First-principles data

Calculations on GaAlNSb (P3m1) with SevenNet-l3i5 (machine-learned potential) yield a ΔHf of -0.03 eV atom⁻¹. Calculations on rhombohedral AuAlPCl (R3m) with PBE+D3(BJ) yield a ΔHf of -0.28 eV atom⁻¹. With GGA-PBE, we obtain for Pb2ZrTiO6 (Pmm2) (started as Pm) a ΔHf of -2.41 eV atom⁻¹. With PBE+D3(BJ), we obtain for In2SSeTe (R3m) a ΔHf of -0.44 eV atom⁻¹. Calculations on tetragonal TiZrC₂ (P4/mmm) with r²SCAN yield a ΔHf of -0.95 eV atom⁻¹. Calculations on cubic Na₂InAl (F-43m) with SevenNet-l3i5 (machine-learned potential) yield a ΔHf of -0.03 eV atom⁻¹. With SevenNet-l3i5 (machine-learned potential), we obtain for orthorhombic Zr₃TiSe₈ (Amm2) (remark: doubtful: it relaxed to a cell whose proportions differ from the given one's by over 8%) a ΔHf of -1.15 eV atom⁻¹. Calculations on cubic MnAuNiIn (F-43m) with PET-OMat-S (machine-learned potential) yield a ΔHf of -0.05 eV atom⁻¹.